{"compound": "polar orthorhombic HfO₂ (space group Pca2_1) with compensating V_O on 3.12% of O sites and La on 12.5% of cation sites, the dopants filling adjacent cation planes normal to the b axis in turn", "system": "stress-free, Hf28La4O62 cell", "method": "r²SCAN+rVV10", "density (ρ) [g/cm3]": 9.847, "effective polar phonon wavenumber [cm^-1]": 282}
{"compound": "fluorinated monoclinic ZrO₂(-111) surface at a F coverage of 18.0 nm⁻²", "system": "reaction ZrI3* + F* + HI(g) → ZrI4* + HF(g) at a top Zr atom (originally bonded to 6 F; already out on the surface, 6.4 Å from its lattice site), in a rebuilt form of the surface, 1.33 nm² cell", "method": "HSE06-D3(BJ)//r²SCAN+rVV10", "remark": "not checked against measurements; a state may be metastable; includes a rearrangement of the surface; the surface has many rebuilt forms, and lower ones may exist; the surface is metastable, as it has a lower form", "reaction energy of the ligand uptake step [eV]": 0.18}
{"compound": "AlN(10-10) fully covered with Al-NH₂ and N-H groups (one NH₂ per top Al, one H per top N)", "system": "surface Al atom (bonded to 3 N, and to F of the adsorbate; 1.8 Å below the adsorbate-free surface's top heavy atom) beside reacted WF6 (split into F5H2NW (with NH2 from the slab, on N) and F (on Al)), coverage 1.08 per nm²", "method": "r²SCAN ΔSCF on r²SCAN+rVV10 geometries", "remark": "its lab check passed, but had no case like this; its calibration, in a metal, may not carry over; other products may be lower", "Al 2p3/2 core-level binding energy (CLBE, from the surface's pre-adsorption vacuum level, aligned to one measured peak) [eV]": 77.77}
{"compound": "the second transition state in the aqueous cleavage of the Si-H bond of SiH2(GeH3)-H (a cluster model of SiGe) by water (helped by NH3)", "system": "3 further explicit waters, etchant at 1 mol/L, associative path; at this point: Si-H breaks and H transfer", "method": "B3LYP-D4/C-PCM", "d(Si–H) for the bond to the leaving group [Å]": 1.914, "imaginary frequency magnitude [cm^-1]": 1128}
{"compound": "As vacancy near the heterointerface of In₀.₅Al₀.₅As grown pseudomorphically on In₀.₅Ga₀.₅As(001)", "system": "3.7 Å into the In0.5Ga0.5As from interface 1, at a site bonded to 2 Ga + 2 In", "method": "DFT-HSE06", "remark": "one site in one model; shallow levels aren't counted", "equilibrium defect charge state across the full band gap of In₀.₅Ga₀.₅As [e]": 1}
{"compound": "CuAu-I ordered GaInAs₂", "system": "complex of a beryllium-for-gallium substitution and a tellurium-for-arsenic substitution, an ordered alloy, in its lowest form at each charge", "method": "DD-r²SCAN", "remark": "not checked against measurements", "lowest principal value of the force dipole tensor at defect charge q = 0 (positive when it dilates the crystal) [eV]": -0.9, "intermediate eigenvalue of the elastic dipole tensor in charge state 0 (positive for lattice expansion) [eV]": 0.0, "highest principal component of the elastic dipole tensor, P_max (charge state 0, positive for expansion of the host) [eV]": 0.9}
{"compound": "SiO₂ (nitrided) on SiC (4H polytype, polar planes)", "system": "C atom (bonded to 4 Si at 1.88 to 1.98 Å; 2.3 Å from the defect's centre; 1.2 Å into the 4H-SiC from the interface at the Si face (0001) of 4H-SiC) at interstitial H (charge -1; 2.5 Å into the 4H-SiC from the interface at the Si face (0001) of 4H-SiC) in a stack", "method": "HSE06 ΔSCF", "remark": "atoms' shifts narrowly missed their lab check; one small model of the interface", "C 1s chemical shift relative to the same atom in the absence of the defect [eV]": -0.66}
{"compound": "polar orthorhombic (Pca21) Hf0.25Zr0.75O2 with Sc on 12.5% of the cation sites and compensating vacancies on 3.12% of the O sites", "system": "stress-free, one quasi-random Zr21Hf7Sc4O62 cell, uniform polarization reversal through the tetragonal structure", "method": "DFT-PBEsol", "remark": "not checked against measurements; probably an upper bound", "ferroelectric switching barrier [meV per formula unit]": 13.8}
{"compound": "α-cristobalite SiO₂(101) surface with 4.9 single silanol groups per nm²", "system": "N atom (in C2H7Cl2HfN2; bonded to H, N and Hf) of the adsorbed product of the step O-HfCl3* + Me2NNH2 → O-HfCl2(NHNMe2)* + HCl (earlier: HfCl4 binds at O-H and loses Cl as HCl), coverage 0.61 per nm²", "method": "r²SCAN+rVV10", "remark": "the product may have lower forms", "bond length d(N-H) [Å]": 1.01, "length of the N–N bond [Å]": 1.42, "bond length d(N-Hf) [Å]": 1.99, "height above the topmost non-hydrogen atom of the adsorbate-free surface [Å]": 2.8}
{"compound": "gas-phase reaction Hf(CH3)2Cp2 + Si(NH2)4 → Hf(CH3)2(NH2)Cp + Si(NH2)3(cyclo[CHCHCHCHCH])", "system": "second reactant: a molecular model of an amino group; surface modeled: silicon nitride", "method": "r²SCAN-D4//ωB97X-D3(BJ)", "remark": "not checked against measurements", "enthalpy of reaction at 298 K [kJ/mol]": 131.1}
{"compound": "elementary step CH₃CH₂I* → C₂H₅* + I* on EtCp-covered Rh(111) (1.9 EtCp nm⁻²)", "system": "1.57 nm² cell", "method": "rev-vdW-DF2", "remark": "this method missed its lab check on clean surfaces' barriers", "activation barrier relative to the adsorbed reactant [eV]": 0.36, "reverse activation energy relative to the separately adsorbed products [eV]": 1.58}
{"compound": "interstitial nickel impurity in amorphous hydrogenated silicon-rich nitride (SiN:H, 13% H)", "system": "charge +1, mean over cells' lowest sites", "method": "DFT-r2SCAN", "remark": "the glass is a bond-switching model", "spin moment of the whole cell (N↑ − N↓) [μB]": 1}